Simulation summary

| Crystal | Case | Functional | Remark | Result |
|---|---|---|---|---|
| rutile TiO2 with 2 Al for Ti and 1 O vacancy in 16 formula units | lowest arrangement found, (110) film strained 50% of the way to the lattice of SnO2, space group Cm | DFT (PBEsol) | not checked against measurements; the rutile cell can't hold a distortion that may lower it; for one orientation of the dopants | lowest zone-center optical phonon (47-atom cell, no LO-TO splitting) 54 cm-1; highest zone-center optical phonon (47-atom cell, no LO-TO splitting) 868 cm-1 |
| perovskite SrTiO3 with 4 Ba for Sr in 8 formula units | one quasi-random cell, (001) film at -1% biaxial strain, space group P42mc | DFT (PBEsol) | not checked against measurements; for one orientation of the dopants | lowest zone-center optical phonon (40-atom cell, no LO-TO splitting) 70 cm-1; highest zone-center optical phonon (40-atom cell, no LO-TO splitting) 804 cm-1 |